Task: estimate the r²SCAN+rVV10 result for BaHfSe3 (space group Cmcm).
Answer: m*h,a 0.47 mₑ and c-axis hole mass mh,c 0.53 mₑ

Task: estimate the r²SCAN+rVV10 result for Cl6 H8 N2 Re1 (space group #225).
Answer: mean local plus induced spin moment per Re atom 3 μB